Simulation summary

## Li5AgSe4 in C2/m
SevenNet-l3i5 (machine-learned potential) results
bulk modulus: 26 GPa

## Tl4Sb3PS4 in Cm
PET-OMat-S (machine-learned potential) results
bulk modulus: 17 GPa

## Pt4PdNi5 in P4/mmm
GGA-PBEsol results
bulk modulus: 243 GPa

## RuNi5Cu4 in P4/mmm
PET-OMat-S (machine-learned potential) results
bulk modulus: 187 GPa

## Ba2Ag2HfS5 in C2/m
PET-MAD-S 1.6 (machine-learned potential) results
bulk modulus: 61 GPa

## Mn3Ni2IrSi6 in C2/m
GGA-PBEsol results
bulk modulus: 237 GPa

## Sr3Ca3Ge10 in C2
PET-OMat-S (machine-learned potential) results
bulk modulus: 40 GPa

## TaCo4Ti5 in P4/mmm
SevenNet-0 (machine-learned potential) results
remark: doubtful: it relaxed to a cell whose proportions differ from the given one's by over 8%
bulk modulus: 181 GPa

## RbNiO6I in P312
GGA-PBEsol results
bulk modulus: 58 GPa

## Ni5CdP in P4/mmm, lattice fixed to that of Ni5InP
SevenNet-l3i5 (machine-learned potential) results
bulk modulus: 166 GPa

## KCuF6 in R-3
GGA-PBEsol results
bulk modulus: 16 GPa

## antimony trichloride (SbCl3) in P-31m
LDA results
bulk modulus: 14 GPa